DFT results

[DFT-PBE] orthorhombic ordered WGe0.5Si0.5Te4 [Pmmm, orthorhombic]: near-Fermi-level density of states (DOS, window half-width ≈ 0.4 eV) = 0.876 states/eV per atom